Computed values

- C2H5* on Al-terminated θ-CuAl2(001) with 10.9 O* per nm² already present, A = 1.46 nm²: rev-vdW-DF2 (remark: the surface itself rearranges; an adsorbed state may be short-lived; the layer has a lower arrangement that the search missed; may include a further rebuilding of the surface) shortest C–Al bond length between adsorbate and surface 1.98 angstrom, longest carbon-hydrogen bond length in the adsorbate 1.11 angstrom, intramolecular C–C bond length of the adsorbed species 1.53 angstrom
- CH2C(CH)CH2 adsorbed on Al-terminated RuAl(100): rev-vdW-DF2 shortest C–Al bond length between adsorbate and surface 2.07 angstrom, longest carbon-hydrogen bond length in the adsorbate 1.11 angstrom, longest carbon-carbon bond length in the adsorbate 1.49 angstrom